{"formula": "monoclinic KPt4O8", "sg": "C2/m", "xc": "HSE06 hybrid DFT", "maximum local moment m_max [μB]": 0.49, "saturation magnetic polarisation J_s [T]": 0.00, "energetic preference for ferromagnetism over the lowest-lying alternative ordering [meV per magnetic atom]": -6}
{"formula": "hexagonal Ti4AgC3", "sg": "P63/mmc", "xc": "r2SCAN meta-GGA", "remark": "the magnetic order is undecided", "maximum local moment m_max [μB]": 0.05, "saturation magnetic polarisation J_s [T]": 0.03, "absolute spin polarisation at the Fermi level [%]": 15, "energetic preference for ferromagnetism over the lowest-lying alternative ordering [meV per magnetic atom]": 1}
{"formula": "monoclinic Li3Ni4TiO8", "sg": "C2/m", "xc": "r2SCAN meta-GGA", "maximum local moment m_max [μB]": 1.59, "saturation magnetic polarisation J_s [T]": 0.25, "absolute spin polarisation at the Fermi level [%]": 100, "energetic preference for ferromagnetism over the lowest-lying alternative ordering [meV per magnetic atom]": -87}
{"formula": "La3NiCl3", "sg": "I4132", "xc": "r2SCAN+rVV10", "maximum local moment m_max [μB]": 0.16, "saturation magnetic polarisation J_s [T]": 0.00, "absolute spin polarisation at the Fermi level [%]": 0.00, "energetic preference for ferromagnetism over the lowest-lying alternative ordering [meV per magnetic atom]": -34}
{"formula": "tetragonal Rb2NaVOF5", "sg": "I4mm", "xc": "r2SCAN+U", "remark": "the magnetic order is undecided", "maximum local moment m_max [μB]": 0.75, "saturation magnetic polarisation J_s [T]": 0.08, "energetic preference for ferromagnetism over the lowest-lying alternative ordering [meV per magnetic atom]": 0.0}
{"formula": "orthorhombic Nd3Ni2Ge2", "sg": "Pbcm", "xc": "r2SCAN meta-GGA", "remark": "4f moments left out; the magnetic order is undecided", "maximum local moment m_max [μB]": 0.10, "saturation magnetic polarisation J_s [T]": 0.06, "absolute spin polarisation at the Fermi level [%]": 19}
{"formula": "hexagonal La6FeSn2", "sg": "P-62m", "xc": "r2SCAN meta-GGA", "maximum local moment m_max [μB]": 2.87, "saturation magnetic polarisation J_s [T]": 0.00, "absolute spin polarisation at the Fermi level [%]": 0.00, "energetic preference for ferromagnetism over the lowest-lying alternative ordering [meV per magnetic atom]": -248}
{"formula": "ilmenite-type MnSnO3", "xc": "r2SCAN+U", "maximum local moment m_max [μB]": 4.21, "saturation magnetic polarisation J_s [T]": 0.00, "energetic preference for ferromagnetism over the lowest-lying alternative ordering [meV per magnetic atom]": -13}
{"formula": "monoclinic Y2FeC2", "sg": "C2/m", "xc": "r2SCAN meta-GGA", "maximum local moment m_max [μB]": 2.01, "saturation magnetic polarisation J_s [T]": 0.00, "absolute spin polarisation at the Fermi level [%]": 0.00, "energetic preference for ferromagnetism over the lowest-lying alternative ordering [meV per magnetic atom]": -146}
{"formula": "rhombohedral Ti2VMo2", "sg": "R-3m", "xc": "r2SCAN+rVV10", "remark": "the magnetic order is undecided", "maximum local moment m_max [μB]": 0.28, "saturation magnetic polarisation J_s [T]": 0.09, "absolute spin polarisation at the Fermi level [%]": 1}
{"formula": "rhombohedral Pr2Ni7", "sg": "R-3m", "observed": "Pr2Ni7 (phase not stated): saturation moment per atom 0.484 μB (probably not fully saturated)", "xc": "r2SCAN meta-GGA", "remark": "4f moments left out; the magnetic order is undecided", "maximum local moment m_max [μB]": 0.49, "saturation magnetic polarisation J_s [T]": 0.15, "absolute spin polarisation at the Fermi level [%]": 44, "energetic preference for ferromagnetism over the lowest-lying alternative ordering [meV per magnetic atom]": 1}
{"formula": "KCu(CO3)F", "sg": "Pmc21", "xc": "r2SCAN meta-GGA", "maximum local moment m_max [μB]": 0.65, "saturation magnetic polarisation J_s [T]": 0.00, "energetic preference for ferromagnetism over the lowest-lying alternative ordering [meV per magnetic atom]": -64}
{"formula": "triclinic Fe10O11", "sg": "P-1", "xc": "r2SCAN+U", "maximum local moment m_max [μB]": 3.94, "saturation magnetic polarisation J_s [T]": 0.00, "energetic preference for ferromagnetism over the lowest-lying alternative ordering [meV per magnetic atom]": -54}
{"formula": "cubic Ru3Si", "sg": "Fm-3m", "xc": "r2SCAN meta-GGA", "maximum local moment m_max [μB]": 1.68, "saturation magnetic polarisation J_s [T]": 0.67, "absolute spin polarisation at the Fermi level [%]": 30, "energetic preference for ferromagnetism over the lowest-lying alternative ordering [meV per magnetic atom]": 80}
{"formula": "cubic Co2TiGe", "sg": "F-43m", "observed": "Co2TiGe (phase not stated): saturation moment per atom 0.485 μB (at 4.2 or 5 K)", "xc": "r2SCAN meta-GGA", "maximum local moment m_max [μB]": 1.70, "saturation magnetic polarisation J_s [T]": 0.00, "absolute spin polarisation at the Fermi level [%]": 0.00, "energetic preference for ferromagnetism over the lowest-lying alternative ordering [meV per magnetic atom]": -25}
{"formula": "fresnoite-type Rb2V3O8", "xc": "r2SCAN meta-GGA", "remark": "the magnetic order is undecided", "maximum local moment m_max [μB]": 0.61, "saturation magnetic polarisation J_s [T]": 0.05, "energetic preference for ferromagnetism over the lowest-lying alternative ordering [meV per magnetic atom]": 0.0}
{"formula": "trigonal Sr3Fe3TaSi2O14", "sg": "P321", "xc": "r2SCAN+U", "remark": "the magnetic order is undecided", "maximum local moment m_max [μB]": 3.82, "saturation magnetic polarisation J_s [T]": 0.19, "energetic preference for ferromagnetism over the lowest-lying alternative ordering [meV per magnetic atom]": -22}
{"formula": "Ce7O12", "sg": "R-3", "xc": "r2SCAN+rVV10", "maximum local moment m_max [μB]": 0.57, "saturation magnetic polarisation J_s [T]": 0.16, "absolute spin polarisation at the Fermi level [%]": 100, "energetic preference for ferromagnetism over the lowest-lying alternative ordering [meV per magnetic atom]": 5}
{"formula": "tetragonal GdOCl", "sg": "P4/nmm", "xc": "r2SCAN meta-GGA", "maximum local moment m_max [μB]": 6.86, "saturation magnetic polarisation J_s [T]": 0.00, "energetic preference for ferromagnetism over the lowest-lying alternative ordering [meV per magnetic atom]": -4}
{"formula": "orthorhombic Sr4Mn3O10", "sg": "Cmce", "xc": "r2SCAN+U", "maximum local moment m_max [μB]": 2.53, "saturation magnetic polarisation J_s [T]": 0.00, "energetic preference for ferromagnetism over the lowest-lying alternative ordering [meV per magnetic atom]": -23}
{"formula": "NaCaMnO4", "sg": "Pnma", "xc": "r2SCAN+U", "maximum local moment m_max [μB]": 1.55, "saturation magnetic polarisation J_s [T]": 0.00, "energetic preference for ferromagnetism over the lowest-lying alternative ordering [meV per magnetic atom]": -2}
{"formula": "HfCrB4", "sg": "Cmmm", "xc": "r2SCAN meta-GGA", "maximum local moment m_max [μB]": 1.20, "saturation magnetic polarisation J_s [T]": 0.00, "absolute spin polarisation at the Fermi level [%]": 0.00, "energetic preference for ferromagnetism over the lowest-lying alternative ordering [meV per magnetic atom]": -14}
{"formula": "orthorhombic Cr2SnSeO8", "sg": "Cmmm", "xc": "r2SCAN+U", "maximum local moment m_max [μB]": 2.37, "saturation magnetic polarisation J_s [T]": 0.00, "energetic preference for ferromagnetism over the lowest-lying alternative ordering [meV per magnetic atom]": -45}
{"formula": "spinel Ni3S4", "xc": "r2SCAN meta-GGA", "maximum local moment m_max [μB]": 0.47, "saturation magnetic polarisation J_s [T]": 0.03, "absolute spin polarisation at the Fermi level [%]": 60}
{"formula": "SmTe", "sg": "Pm-3m", "xc": "HSE06 hybrid DFT", "remark": "4f moments left out; the magnetic order is undecided", "maximum local moment m_max [μB]": 0.38, "saturation magnetic polarisation J_s [T]": 0.15, "energetic preference for ferromagnetism over the lowest-lying alternative ordering [meV per magnetic atom]": 12.2}
{"formula": "tetragonal CoBe8", "sg": "I4/mmm", "xc": "r2SCAN meta-GGA", "remark": "the magnetic order is undecided", "maximum local moment m_max [μB]": 0.55, "saturation magnetic polarisation J_s [T]": 0.08, "absolute spin polarisation at the Fermi level [%]": 19, "energetic preference for ferromagnetism over the lowest-lying alternative ordering [meV per magnetic atom]": 2}
{"formula": "tetragonal Mn12Ge5", "sg": "I4/m", "xc": "r2SCAN meta-GGA", "maximum local moment m_max [μB]": 3.85, "saturation magnetic polarisation J_s [T]": 0.65, "absolute spin polarisation at the Fermi level [%]": 62, "energetic preference for ferromagnetism over the lowest-lying alternative ordering [meV per magnetic atom]": -79}
{"formula": "rhombohedral Fe5Al4Si", "sg": "R-3m", "xc": "revTPSS", "maximum local moment m_max [μB]": 0.54, "saturation magnetic polarisation J_s [T]": 0.24, "absolute spin polarisation at the Fermi level [%]": 67, "energetic preference for ferromagnetism over the lowest-lying alternative ordering [meV per magnetic atom]": 14}
{"formula": "MgAlCrO4 spinel", "sg": "Imma", "xc": "r2SCAN meta-GGA", "maximum local moment m_max [μB]": 2.41, "saturation magnetic polarisation J_s [T]": 0.00, "energetic preference for ferromagnetism over the lowest-lying alternative ordering [meV per magnetic atom]": -23}
{"formula": "hexagonal Nd3MnBi5", "sg": "P63/mcm", "xc": "r2SCAN+rVV10", "remark": "4f moments left out", "maximum local moment m_max [μB]": 4.16, "saturation magnetic polarisation J_s [T]": 0.17, "absolute spin polarisation at the Fermi level [%]": 30, "energetic preference for ferromagnetism over the lowest-lying alternative ordering [meV per magnetic atom]": 40}
{"formula": "orthorhombic ZrFeSi", "sg": "Pnma", "xc": "r2SCAN meta-GGA", "maximum local moment m_max [μB]": 2.35, "saturation magnetic polarisation J_s [T]": 0.51, "absolute spin polarisation at the Fermi level [%]": 44, "energetic preference for ferromagnetism over the lowest-lying alternative ordering [meV per magnetic atom]": 26}
{"formula": "orthorhombic Mg2FeO4", "sg": "Cmmm", "xc": "r2SCAN+U", "maximum local moment m_max [μB]": 1.95, "saturation magnetic polarisation J_s [T]": 0.00, "energetic preference for ferromagnetism over the lowest-lying alternative ordering [meV per magnetic atom]": -15}